GGA-PBE predicts that KScTi2O6 (space group Amm2) has a hole mass (harmonic mean over directions) of 1.732 m_e.

DFT-LDA gives NaSbO₂ (space group R-3m, #166) (remark: doubtful: it includes the strain energy of another functional's geometry) a formation energy of -1.3 eV per atom.

GGA-PBEsol predicts that LiCu₂Al₂ (space group P4/nmm, #129) has a density of 4.013 g/cm³, a mean distance to the nearest neighbour of 2.509 Å, a lattice constant a of 3.664 Å, a lattice constant c of 11.59 Å and a mean distance from the Cu site to its first shell of neighbours of 2.574 Å.

PBE+D3(BJ) predicts that VReS4 (space group P-6m2) (-1.5% biaxial strain in the (0001) plane) has a strain normal to the (0001) plane of 0.567 %.

PET-OMat-S (machine-learned potential) gives ScTaSbP (space group P-6m2, #187) (uniaxially strained by -2.4% along [1-100]) a volume of 20 Å³ per atom.

GGA-PBEsol gives LiAgS2 (space group Pnnm) (+1.5% uniaxial strain along [001], other dimensions held) a mean distance to the nearest neighbour of 2.443 Å, a shortest distance from Ag to its first shell of neighbours of 2.395 Å and a longest distance from Ag to its first shell of neighbours of 2.395 Å.

r²SCAN predicts that ordered Ga₀.₅Sc₀.₅N (space group P-6m2, #187) (cell parameters taken from GaAlN₂) has a calculated band gap of 2.2 eV.

GGA-PBEsol gives Hf4Mo3C3N4 (space group I4mm) a density of states within about 0.4 eV of the Fermi level of 0.528 states/eV per atom.

GGA-PBE predicts that Ba2Ca3Co9 (space group R3m) has a volume of 19 Å³ per atom.

GGA-PBEsol gives TaNO (space group C2/m) (+1.6% uniaxial strain along [100]) a longest distance from O to its first shell of neighbours of 1.972 Å and a mean transverse strain of -0.476 %.

HSE06@PBE gives an atomically thin sheet of ordered GaSe₀.₅S₀.₅ (ε_biax = +2% in plane) an electron affinity of 4.0 eV.

DFT-LDA predicts that CsTlF₃ (space group Fm-3m, #225) has an electron effective mass of 0.51 electron masses.

GGA-PBEsol gives Fe2Co3Pd3 (space group P4mm) (on the lattice of Fe2Co3Ni3) (remark: doubtful) a density of states within about 0.2 eV of the Fermi level of 0.689 states/eV per atom and a spin polarisation near the Fermi level of -36.96 %.

GGA-PBEsol predicts that ZrSi₂O₆ (space group C222, #21) (remark: doubtful) has a hole mass (harmonic mean over directions) of 1.964 m_e.

GGA-PBEsol predicts that SnMgSe2 (space group R-3m) has a formation energy of -0.8 eV per atom.

GGA-PBEsol predicts that Ag₂GeO₂ (space group C2/c, #15) has a lattice constant a of 8.026 Å, a lattice constant b of 8.544 Å, a lattice constant c of 5.529 Å, a density of 7.079 g/cm³, a mean distance to the nearest neighbour of 1.997 Å and a β of the conventional cell of 127.6 °.